{"compound": "InScAl2O6", "space_group": "Cm", "method": "LAK", "remark": "doubtful: it includes the strain energy of another functional's geometry", "E_f [eV per atom]": -2.98}
{"compound": "Rb2Mg2SbBi", "space_group": "P4mm, tetragonal", "method": "PBEsol+D3", "E_f [eV per atom]": -0.56}
{"compound": "CoAuCu2Zn4", "space_group": "Pmmm, orthorhombic", "method": "DFT (PBEsol)", "E_f [eV per atom]": -0.10}
{"compound": "NiW2", "space_group": "Fm-3m, cubic", "method": "PET-OMat-S (machine-learned potential)", "E_f [eV per atom]": 0.77}
{"compound": "Nb3AlC2", "space_group": "P63/mmc, hexagonal", "method": "RPBE", "remark": "doubtful: it includes the strain energy of another functional's geometry", "E_f [eV per atom]": -0.61}
{"compound": "BaPbSn2O6", "space_group": "P4/mmm, tetragonal", "method": "DFT (PBE)", "E_f [eV per atom]": -1.74}
{"compound": "Ga2AlBAs4", "space_group": "Pm, monoclinic", "method": "DFT-LDA", "remark": "doubtful: it includes the strain energy of another functional's geometry", "E_f [eV per atom]": -0.15}
{"compound": "Ag2CdTl", "space_group": "Pmm2, orthorhombic", "method": "r2SCAN+D3(BJ)", "remark": "doubtful: it includes the strain energy of another functional's geometry", "E_f [eV per atom]": 0.08}
{"compound": "Li4BaSe2I2", "space_group": "P4/mmm", "method": "PBE+D3", "E_f [eV per atom]": -1.45}
{"compound": "MoAg", "space_group": "Cmmm, orthorhombic", "method": "DFT (PBEsol)", "E_f [eV per atom]": 0.47}
{"compound": "HfMoS4", "space_group": "Cm, monoclinic", "method": "r2SCAN+rVV10", "remark": "doubtful: it includes the strain energy of another functional's geometry", "E_f [eV per atom]": -1.22}
{"compound": "Hg8S7Se", "space_group": "P3m1", "method": "PET-OMAD-S (machine-learned potential)", "E_f [eV per atom]": -0.19}
{"compound": "RuCoPtNi", "space_group": "Pmm2, orthorhombic", "method": "r2SCAN meta-GGA", "remark": "doubtful: it includes the strain energy of another functional's geometry", "E_f [eV per atom]": 0.07}
{"compound": "Mg3Ga2O5Cl2", "space_group": "I4/mmm", "method": "DFT-LDA", "E_f [eV per atom]": -2.17}
{"compound": "CuInSi2O6", "space_group": "C2/c, monoclinic", "method": "rSCAN", "remark": "doubtful: it includes the strain energy of another functional's geometry", "E_f [eV per atom]": -2.17}
{"compound": "SnGeSi6", "space_group": "P-42m, tetragonal", "method": "SCAN", "E_f [eV per atom]": 0.09}